ZnAl2(SeO3)4 (space group Pc) by DFT (r2SCAN) → bulk modulus divided by modulus of rigidity 1.87, longitudinal wave speed cL 5.30 km s⁻¹, S-wave velocity VS 2.96 km s⁻¹, average elastic wave velocity vm 3.30 km s⁻¹, characteristic Debye temperature Θ 417 K, minimum lattice thermal conductivity 1.1 W/(m K)